Simulation summary

cuprous ferrite (CuFeO2) (I41/a, #88) | HSE06 | calculated band gap: 2.55 eV; vs experiment: CuFeO2 (R-3m): band gap 1.5 eV (p-type)
Mg3Rh2H12 (R3, #146) | r²SCAN | calculated band gap: 3.31 eV
TiTaN3 (Ibca, #73) | r²SCAN | calculated band gap: 0.80 eV
Li2BaGe (Pmmn) | r²SCAN | calculated band gap: 0.00 eV
HP-bismuth(III) oxide | DD-r2SCANH with spin-orbit coupling | calculated band gap: 2.91 eV; vs experiment: Bi2O3 (δ): band gap 2.75 eV (indirect)
yttrium thiophosphate (YPS4) (P21/c, #14) | HSE06 | calculated band gap: 3.45 eV
cristobalite-type boron phosphate (I-4, #82) | HSE06 | calculated band gap: 9.59 eV
ScCoGa (P-62m, #189) | r²SCAN | calculated band gap: 0.00 eV